{"formula": "alpha-quartz SiO2", "sg": "P3221", "case": "Ca migration by the interstitial mechanism, path: the lowest for long-range travel along one line, charge +2", "xc": "DFT-HSE06", "remark": "not checked against measurements", "minimum eigenvalue of ΔPij = Pij(saddle) − ⟨Pij(ground state)⟩, averaged over orientations, P being the elastic dipole tensor (positive for expansion) [eV]": -2.7, "middle eigenvalue of ΔP = P_saddle − ⟨P_ground state⟩, with ⟨ ⟩ the average over orientations (positive for lattice expansion) [eV]": -0.8, "largest eigenvalue of ΔPij = Pij(saddle) − ⟨Pij(ground state)⟩ averaged over orientations (positive for lattice expansion) [eV]": 3.3}
{"formula": "C54 TiSi2", "case": "Ti-vacancy-assisted migration of Ti-site Mn, path: the lowest for long-range travel along one line", "xc": "DFT-r2SCAN", "remark": "a rival form or path lies close; not checked against measurements", "minimum eigenvalue of ΔPij = Pij(saddle) − ⟨Pij(ground state)⟩, averaged over orientations, P being the elastic dipole tensor (positive for expansion) [eV]": -1.2, "middle eigenvalue of ΔP = P_saddle − ⟨P_ground state⟩, with ⟨ ⟩ the average over orientations (positive for lattice expansion) [eV]": 9.8, "largest eigenvalue of ΔPij = Pij(saddle) − ⟨Pij(ground state)⟩ averaged over orientations (positive for lattice expansion) [eV]": 17.7}